DFT results

Q: What does HSE06 + SOC give for AlN/GaN on AlN(0001)?
A: The CBO (second layer − the first layer) is -1.42 eV, the calculated band gap of the first layer is 5.64 eV and the calculated band gap of the second layer is 3.32 eV.
Experiment gives the interface of AlN with GaN a conduction band offset of 1.8 eV (in size, approximate value).

Q: What does HSE06 + SOC give for the InSb–AlSb heterointerface (substrate: In₀.₃₇₅Al₀.₆₂₅Sb(110))?
A: The CBO (second layer − the first layer) is 0.606 eV and the calculated band gap of the second layer is 1.36 eV.

Task: estimate the HSE06 + SOC result for the In₀.₅₆₂₅Ga₀.₄₃₇₅As₀.₈₇₅P₀.₁₂₅–In₀.₃₁₂₅Al₀.₆₈₇₅As heterointerface (substrate: InP(001)).
Answer: CBO (second layer − the first layer) 0.754 eV, VBO (first layer − the second layer) 0.248 eV, calculated band gap of the first layer 0.707 eV and calculated band gap of the second layer 1.71 eV

Task: estimate the HSE06 + SOC result for the Zn₀.₄₃₇₅Cd₀.₅₆₂₅Se–CdS₀.₆₂₅Te₀.₃₇₅ heterointerface (substrate: Zn₀.₄₃₇₅Cd₀.₅₆₂₅Se(001)).
Answer: CBO (second layer − the first layer) -0.0626 eV, VBO (first layer − the second layer) -0.582 eV, calculated band gap of the first layer 1.69 eV and calculated band gap of the second layer 1.04 eV

Task: estimate the HSE06 + SOC result for the GaP₀.₃₇₅Sb₀.₆₂₅–AlAs₀.₃₁₂₅P₀.₆₂₅Sb₀.₀₆₂₅ heterointerface (substrate: GaAs(001)).
Answer: CBO (second layer − the first layer) -0.429 eV, VBO (first layer − the second layer) 1.21 eV, calculated band gap of the first layer 0.919 eV and calculated band gap of the second layer 1.70 eV

Q: What does HSE06 + SOC give for the In₀.₁₈₇₅Ga₀.₈₁₂₅As₀.₅₆₂₅P₀.₄₃₇₅–Al₀.₅Ga₀.₅As heterointerface (substrate: GaAs(001))?
A: The CBO (second layer − the first layer) is 0.309 eV, the VBO (first layer − the second layer) is 0.125 eV, the calculated band gap of the first layer is 1.52 eV and the calculated band gap of the second layer is 1.96 eV.

Task: estimate the HSE06 + SOC result for the In₀.₃₁₂₅Ga₀.₆₈₇₅Sb–In₀.₂₅Al₀.₃₇₅Ga₀.₃₇₅As₀.₁₈₇₅Sb₀.₈₁₂₅ heterointerface (substrate: In₀.₁₂₅Al₀.₈₇₅Sb(001)).
Answer: CBO (second layer − the first layer) 0.194 eV, VBO (first layer − the second layer) 0.243 eV, calculated band gap of the first layer 0.299 eV and calculated band gap of the second layer 0.736 eV

Task: estimate the HSE06 + SOC result for the Zn₀.₅Cd₀.₅Se–MgSe heterointerface (substrate: Zn₀.₆₂₅Cd₀.₃₇₅Se(001)).
Answer: CBO (second layer − the first layer) 0.932 eV, VBO (first layer − the second layer) 0.861 eV, calculated band gap of the first layer 1.74 eV and calculated band gap of the second layer 3.54 eV

Q: What does HSE06 + SOC give for the InAs–In₀.₃₇₅Al₀.₆₂₅As₀.₈₇₅Sb₀.₁₂₅ heterointerface (substrate: InAs(001))?
A: The CBO (second layer − the first layer) is 0.748 eV, the VBO (first layer − the second layer) is -0.0149 eV, the calculated band gap of the first layer is 0.300 eV and the calculated band gap of the second layer is 1.03 eV.

Task: estimate the a dielectric-dependent hybrid + SOC result for the β-Al₀.₂₅In₀.₂₅Ga₁.₅O₃–β-Ga₂O₃ heterointerface (substrate: β-Ga₂O₃(2̄01)).
Answer: CBO (second layer − the first layer) -0.0993 eV, calculated band gap of the first layer 5.05 eV and calculated band gap of the second layer 5.05 eV

Q: What does HSE06 + SOC give for the InAs₀.₄₃₇₅P₀.₅₆₂₅–In₀.₃₇₅Al₀.₆₂₅As heterointerface (substrate: InAs₀.₂₅P₀.₇₅(001))?
A: The CBO (second layer − the first layer) is 0.575 eV, the VBO (first layer − the second layer) is 0.0468 eV, the calculated band gap of the first layer is 0.887 eV and the calculated band gap of the second layer is 1.51 eV.

Task: estimate the a dielectric-dependent hybrid + SOC result for K0.5Na0.5Ta0.5Sb0.5O3/PbZrO3 on NdScO3(001) (remark: this method failed a lab check: barrier for electrons).
Answer: CBO (second layer − the first layer) -0.273 eV